First-principles data

| Formula | Case | Functional | Internuclear distance of the scissile Al–P bond to the leaving group [angstrom] |
|---|---|---|---|
| first intermediate in the cleavage of the Al–P bond of the AlP cluster model Al(OH)2(H2O)-PH2 by H3PO4 in aqueous solution | 3 further explicit waters, etchant at 1 mol/L, a path on which the metal first binds the new group; at this point: with the bond whole and a new group other than water on the metal | B3LYP-D4/C-PCM | 2.369 |